With DFT (LDA), we obtain for monoclinic Fe2HfYCGe2 (space group Cm, no. 8) (at 7.5 GPa) an electronic density of states near the Fermi level (within about 0.2 eV) of 0.505 states/eV per atom.

Calculations on SnBiTe3 (space group R-3) with HSE06+D3(BJ) (remark: doubtful: it includes the strain energy of another functional's geometry) yield a heat of formation of -0.17 eV atom⁻¹.